DFT-LDA gives the (110) face of Cs₄TlCl₅ (space group I4, No. 79) (d_slab = 15.1 Å) a CBM depth below vacuum of 1.32 eV.
HSE06 hybrid DFT predicts that the (010) surface of Pb2SSe (space group Fmmm) (15.0 Å film) has a CBM depth below vacuum of 3.40 eV.
DFT (PBEsol) gives the (100) face of CsBi₂F₇ (space group Cmmm, No. 65) (d_slab = 3.6 Å) a CBM depth below vacuum of 2.96 eV.
DFT-LDA gives a 2D form of WMoS₂Te₂ (remark: doubtful) a CBM depth below vacuum of 3.50 eV.
DFT (PBEsol) predicts that the (11-20) surface of Ga3Al2P3Sb2 (space group R3m) (6.1 Å film) has a CBM depth below vacuum of 5.00 eV.
HISS gives the (010) surface of Sr5N2S2 (space group C2/m) (9.7 Å film) a CBM depth below vacuum of 1.86 eV.
DFT (PBEsol) predicts that the (100) surface of YNiO3 (space group Pnma) (8.2 Å film) (remark: doubtful) has a CBM depth below vacuum of 5.47 eV.
rVV10 predicts that a 2D form of GeGaSbSe (space group P3m1, No. 156) (N = 2 layers) (remark: doubtful) has a CBM depth below vacuum of 5.06 eV.
HSEsol gives the (100) face of SrCrMn₂F₈ (space group Cmmm, No. 65) (d_slab = 10.5 Å) (remark: not the ground state) a CBM depth below vacuum of 2.83 eV.
optB86b-vdW gives a 2D form of Na₂PtI₆ (space group R3̄, No. 148) (N = 2 layers) a CBM depth below vacuum of 5.09 eV.
DFT (PBEsol) gives the (100) face of SrYSe₂F (space group P4/nmm, No. 129) (d_slab = 8.1 Å) a CBM depth below vacuum of 3.81 eV.
DFT-LDA predicts that the Al_Ge defect in a sheet of GeSe (doped with 6.25% aluminum) (remark: doubtful) has a CBM depth below vacuum of 3.87 eV.
HISS predicts that the (100) face of ordered In₀.₅Al₀.₅Se (space group P1̄, No. 2) (d_slab = 14.8 Å) has a CBM depth below vacuum of 3.75 eV.
HSE06 hybrid DFT predicts that the (112̄0) face of InAl₃P₂Sb₂ (space group P3m1, No. 156) (d_slab = 4.2 Å) has a CBM depth below vacuum of 3.49 eV.
DFT-LDA gives a sheet of Mo5S3Se7 (space group Cm) (1 layer) (remark: doubtful) a CBM depth below vacuum of 4.09 eV.
HSE06+D3 gives a sheet of HfSn4SSe9 (space group Cm) (2 layers) (remark: doubtful) a CBM depth below vacuum of 5.36 eV.
r2SCAN meta-GGA predicts that a 2D form of In₃GaSe₃S (remark: doubtful) has a CBM depth below vacuum of 4.15 eV.
HISS predicts that the Pb_Al defect in a sheet of AlCl₃ (sublattice concentration 1/8) has a CBM depth below vacuum of 6.54 eV.
r2SCAN meta-GGA predicts that a (100) thin film of YAl₃O₆ (thickness ≈ 10 Å, indices referred to the ordered cell, Sc substituted for the outermost Al) has a CBM depth below vacuum of 1.05 eV.
optB88-vdW gives the (001) face of SrHN (space group Cmcm, No. 63) (d_slab = 16.3 Å) a CBM depth below vacuum of 1.66 eV.
HISS gives the F_O defect in a sheet of H₂P₂ZrO₆ (sublattice concentration 1/18) (remark: doubtful) a CBM depth below vacuum of 0.99 eV.
HISS gives the (112̄0) face of InGaNAs (space group R3m, No. 160) (d_slab = 7.4 Å) a CBM depth below vacuum of 4.30 eV.
HISS predicts that the (100) face of MgB₂S₄ (space group I4/m, No. 87) (d_slab = 13.5 Å) has a CBM depth below vacuum of 3.47 eV.
vdW-DF-cx gives the (010) face of SnGe₅ (space group P2₁/m, No. 11) (slab thickness 8.2 Å, H-passivated) a CBM depth below vacuum of 3.66 eV.
MS2 gives a 2D form of 1T-TiS₂ (N = 3 layers) a CBM depth below vacuum of 5.78 eV.
HSE03+SOC predicts that the (112̄0) face of Cd₂ZnS₂Te (space group P3m1, No. 156) (d_slab = 8.3 Å) has a CBM depth below vacuum of 3.81 eV.
DFT-LDA predicts that the (100) face of InAl₂NP₂ (space group I4̄m2, No. 119) (d_slab = 9.4 Å) has a CBM depth below vacuum of 4.53 eV.
r²SCAN+rVV10 gives the (100) face of CuZrF₆ (space group C2/m, No. 12) (d_slab = 8.6 Å) a CBM depth below vacuum of 7.65 eV.
optPBE-vdW predicts that the (110) face of Pb₄SSe₂Te (space group P4/mmm, No. 123) (d_slab = 15.4 Å) has a CBM depth below vacuum of 4.02 eV.
r2SCAN meta-GGA predicts that the (112̄0) face of InGa₄As₂Sb₃ (space group R3m, No. 160) (d_slab = 6.4 Å) has a CBM depth below vacuum of 4.55 eV.
r2SCAN meta-GGA gives the (100) surface of BiPO4 (space group Cmcm) (10.5 Å film) a CBM depth below vacuum of 3.88 eV.
OFR2 predicts that the (0001) face of Na₃ScBr₆ (space group P3̄1c, No. 163) (d_slab = 12.9 Å) has a CBM depth below vacuum of 3.82 eV.